Calculated properties

formula; theory; remark; result
one Sc atom on free-standing monolayer 1T-PtSe2 with one Se vacancy in the upper face; RPBE on r2SCAN+rVV10 geometries; the same calculation in r2SCAN+rVV10 missed its lab check; "energy relative to the free atom (at the transition state for passing through) -4.09 eV; energy relative to an adatom on the pristine sheet (at the transition state for passing through) -0.54 eV"
single Hf atom on free-standing graphene with a mono-H-terminated divacancy (4 rim atoms, one H each); r2SCAN+rVV10; this method missed its lab check; "energy relative to the free atom (at the transition state for passing through) -2.30 eV; energy relative to bulk Hf (at the transition state for passing through) 4.39 eV; energy relative to an adatom on the pristine sheet (at the transition state for passing through) -0.66 eV"
Mo adatom on a free-standing 1H-MoTe2 monolayer with a V_Te2 column vacancy (top and bottom Te of the same column missing); HSE06+rVV10 on r2SCAN+rVV10 geometries; "the same calculation in r2SCAN+rVV10 missed its lab check; the top is a crossing of two electronic states"; "energy relative to the free atom (at the transition state for passing through) -3.70 eV; energy relative to an adatom on the pristine sheet (at the transition state for passing through) -2.53 eV"
single Cu atom on free-standing graphene with a six-atom vacancy (one ring removed) whose 6 edge atoms are each terminated by one H; RPBE on r2SCAN+rVV10 geometries; "the same calculation in r2SCAN+rVV10 missed its lab check; the top is a crossing of two electronic states"; "energy relative to the free atom (at the transition state for passing through) 0.86 eV; energy relative to an adatom on the pristine sheet (at the transition state for passing through) 0.75 eV"
one Ta atom on a free-standing 1H-WSe2 sheet missing one complete WSe_6 trigonal prism; HSE06+rVV10 on r2SCAN+rVV10 geometries; "the same calculation in r2SCAN+rVV10 missed its lab check; may not be converged; the empty opening is metastable"; "energy relative to the free atom (at the transition state for passing through) -8.81 eV; energy relative to an adatom on the pristine sheet (at the transition state for passing through) -6.95 eV"
GaS monolayer, free-standing, with one top-side S point vacancy and one Li atom; r2SCAN+rVV10; this method missed its lab check; "energy relative to the free atom (at the transition state for passing through) -0.61 eV; energy relative to bulk Li (at the transition state for passing through) 1.01 eV; energy relative to an adatom on the pristine sheet (at the transition state for passing through) 0.58 eV"
isolated V atom on substrate-free 1T-HfSe2 single layer with a cross-layer Se vacancy pair on nearest-neighbour top and bottom sites; HSE06+rVV10 on r2SCAN+rVV10 geometries; "the same calculation in r2SCAN+rVV10 missed its lab check; the top is a crossing of two electronic states; the empty opening is metastable"; "energy relative to the free atom (at the transition state for passing through) -2.29 eV; energy relative to an adatom on the pristine sheet (at the transition state for passing through) 0.41 eV"
one indium atom on an unsupported 1H-WSe2 monolayer with two neighbouring columns of selenium removed; r2SCAN+rVV10; "this method missed its lab check; the highest hop lies on one face, not in the crossing"; "energy relative to the free atom (at the transition state for passing through) -1.57 eV; energy relative to bulk In (at the transition state for passing through) 1.08 eV; energy relative to an adatom on the pristine sheet (at the transition state for passing through) -0.74 eV"
Bi adatom on a free-standing 1H-WS2 monolayer with a V_S2 column vacancy (top and bottom S of the same column missing); rev-vdW-DF2 on r2SCAN+rVV10 geometries; the same calculation in r2SCAN+rVV10 missed its lab check; "energy relative to the free atom (at the transition state for passing through) 3.05 eV; energy relative to an adatom on the pristine sheet (at the transition state for passing through) 3.38 eV"
one Mg atom on free-standing pristine monolayer InSe; HSE06+rVV10 on r2SCAN+rVV10 geometries; "the same calculation in r2SCAN+rVV10 missed its lab check; may not be converged"; energy relative to the free atom (at the transition state for passing through) 0.80 eV
one sodium atom on an unsupported 1H-MoS2 monolayer with two neighbouring columns of sulfur removed; HSE06+rVV10 on r2SCAN+rVV10 geometries; the same calculation in r2SCAN+rVV10 missed its lab check; "energy relative to the free atom (at the transition state for passing through) 0.62 eV; energy relative to an adatom on the pristine sheet (at the transition state for passing through) 2.08 eV"
one Mn atom on free-standing graphene with a six-atom hole (one ring) whose 6 rim atoms each carry one F; r2SCAN+rVV10; "this method missed its lab check; the top is a crossing of two electronic states"; "energy relative to the free atom (at the transition state for passing through) 0.33 eV; energy relative to bulk Mn (at the transition state for passing through) 3.78 eV; energy relative to an adatom on the pristine sheet (at the transition state for passing through) 0.74 eV"